Computed values

RhSn₄ (P3₁21), +2% equibiaxial strain in (112̄0), other strain components zero / MACE-MPA-0 (machine-learned potential) / elastic strain energy: 9.234 meV atom⁻¹ / mean in-plane normal stress in the tension-positive convention: 2.956 GPa
HfV₂C₂ (R3̄m), uniaxial strain ε = -1.5% along [112̄0] / PET-OMAD-S (machine-learned potential) / elastic strain energy: 2.722 meV atom⁻¹ / uniaxial normal stress (compression negative): -5.197 GPa
PuRu (Pm3̄m), uniaxial strain ε = +1.6% along [110] / PET-OMat-S (machine-learned potential) / elastic strain energy: 0.814 meV atom⁻¹ / uniaxial normal stress (compression negative): 0.879 GPa
barium hexafluorostannate (BaSnF₆) (Fm3̄m), +1.6% equibiaxial strain in (111), other strain components zero / PBEsol / elastic strain energy: 2.322 meV atom⁻¹ / mean in-plane normal stress in the tension-positive convention: 1.338 GPa
calcium nitride chloride (Ca₂NCl) (R3̄m), +4.5% shear, axes [11̄00] and [112̄0] / TPSS / elastic strain energy: 5.727 meV atom⁻¹ / τ_shear: 2.102 GPa
Ba2In5Al3 (P-4m2), +0.75% biaxial strain in the (001) plane / r2SCAN / elastic strain energy: 0.655 meV atom⁻¹ / mean in-plane normal stress in the tension-positive convention: 0.595 GPa
Cs₂InSb (P2₁/m), uniaxial strain ε = +1% along [010] / PBEsol / elastic strain energy: 0.372 meV atom⁻¹ / uniaxial normal stress (compression negative): 0.252 GPa
TaNi4Al5 (P4/mmm), +1.5% biaxial strain in the (001) plane / r2SCAN (remark: doubtful) / elastic strain energy: 3.592 meV atom⁻¹
Ni₂PdSn₂ (P3m1), +1.5% equibiaxial strain in (0001), other strain components zero / MACE-MPA-0 (machine-learned potential) / elastic strain energy: 6.975 meV atom⁻¹ / mean in-plane normal stress in the tension-positive convention: 4.238 GPa
AlGaN₂ (P3m1), uniaxial strain ε = +2.4% along [112̄0] / MACE-MPA-0+D3(BJ) (machine-learned potential) / elastic strain energy: 5.053 meV atom⁻¹ / uniaxial normal stress (compression negative): 6.069 GPa
InAl₃As₃P (Amm2), +3% shear, axes [100] and [001] / GFN1-xTB (tight binding) (remark: doubtful: the cells may differ in a second way, such as a distortion that only some of them made, so their differences needn't come from the stated change) / elastic strain energy: -5.366 meV atom⁻¹ / τ_shear: 0.169 GPa
TiPt₂Al₄ (R3̄m), +0.75% (112̄0) biaxial strain / SevenNet-l3i5 (machine-learned potential) / elastic strain energy: 1.024 meV atom⁻¹ / mean in-plane normal stress in the tension-positive convention: 1.361 GPa
Ta₆W₅Nb (Immm), -1.5% (001) biaxial strain / HISS (remark: doubtful) / elastic strain energy: 6.173 meV atom⁻¹
Hf2Nb2WC5 (R3m), -0.8% biaxial strain in the (0001) plane / MACE-MPA-0 (machine-learned potential) / elastic strain energy: 2.626 meV atom⁻¹ / mean in-plane normal stress in the tension-positive convention: -4.567 GPa
Fe5PdNi6 (Cmmm), -4.5% uniaxial strain along [100], other dimensions held / EAM (force field) / elastic strain energy: 13.11 meV atom⁻¹ / uniaxial normal stress (compression negative): -8.058 GPa
K₃TeO₃F₃ (R3), +3% equibiaxial strain in (0001), other strain components zero / PBEsol (remark: doubtful: two programs disagree under PBEsol) / elastic strain energy: 7.065 meV atom⁻¹
wurtzite CdS (P63mc), -1% biaxial strain in the (10-10) plane / Stillinger-Weber (force field) / elastic strain energy: 2.106 meV atom⁻¹ / mean in-plane normal stress in the tension-positive convention: -1.370 GPa
YAu₂GaAl (P4/nmm), -1.6% (001) biaxial strain / PBEsol (remark: doubtful) / elastic strain energy: 2.201 meV atom⁻¹
Rb2AgBiBr6 (Fm-3m), +2% uniaxial strain along [111] / PBEsol / elastic strain energy: 0.681 meV atom⁻¹ / uniaxial normal stress (compression negative): 0.332 GPa
Y₄Hf₃ (I4/mmm), +3% equibiaxial strain in (001), other strain components zero / HSE06 / elastic strain energy: 20.08 meV atom⁻¹ / mean in-plane normal stress in the tension-positive convention: 3.439 GPa
Hf4MoWPb2 (P4/mmm), +3% biaxial strain in the (100) plane, other dimensions held / PBEsol (remark: doubtful) / elastic strain energy: 27.43 meV atom⁻¹
Pb₇S₃SeTe₃ (R3m), -4.5% (101̄0) biaxial strain / PBEsol / elastic strain energy: 31.11 meV atom⁻¹ / mean in-plane normal stress in the tension-positive convention: -3.836 GPa
Pd₄CuIn₅ (P3m1), -1% (0001) biaxial strain / PET-MAD-S 1.6 (machine-learned potential) / elastic strain energy: 0.822 meV atom⁻¹ / mean in-plane normal stress in the tension-positive convention: -0.719 GPa
scheelite scandium orthovanadate, uniaxial strain ε = -1.6% along [110] / PBEsol / elastic strain energy: 0.274 meV atom⁻¹ / uniaxial normal stress (compression negative): -0.479 GPa
In₃PAs₂ (Imm2), +1.6% equibiaxial strain in (001), other strain components zero / r2SCAN / elastic strain energy: 5.655 meV atom⁻¹ / mean in-plane normal stress in the tension-positive convention: 1.996 GPa
Zr₃Nb₃Ir₂ (Pmm2), +3.38% shear, axes [100] and [001] / CHGNet 0.3.0 (machine-learned potential) / elastic strain energy: 2.247 meV atom⁻¹ / τ_shear: 1.140 GPa
RuCoSi (P4/nmm), +3% equibiaxial strain in (001), other strain components zero / SevenNet-l3i5 (machine-learned potential) / elastic strain energy: 23.51 meV atom⁻¹ / mean in-plane normal stress in the tension-positive convention: 10.48 GPa
ilmenite-type zinc tin trioxide (R3̄), +1% strain along the [0001] axis, no transverse cell relaxation / r2SCAN / elastic strain energy: 0.692 meV atom⁻¹ / uniaxial normal stress (compression negative): 2.218 GPa
Ga₂PAs (Cm), +1% (010) biaxial strain / LDA / elastic strain energy: 2.355 meV atom⁻¹ / mean in-plane normal stress in the tension-positive convention: 1.742 GPa
MgHg₅S₂Te₄ (P3m1), +2.4% (0001) biaxial strain / PBEsol+D3 / elastic strain energy: 9.085 meV atom⁻¹ / mean in-plane normal stress in the tension-positive convention: 2.086 GPa
Sn₃Se₄ (C2/m), -2% (001) biaxial strain / MACE-MPA-0 (machine-learned potential) / elastic strain energy: 3.749 meV atom⁻¹ / mean in-plane normal stress in the tension-positive convention: -1.011 GPa
Li2MgNi3H9 (P-3m1), +3% biaxial strain in the (0001) plane / PET-OMat-S (machine-learned potential) / elastic strain energy: 6.636 meV atom⁻¹ / mean in-plane normal stress in the tension-positive convention: 4.804 GPa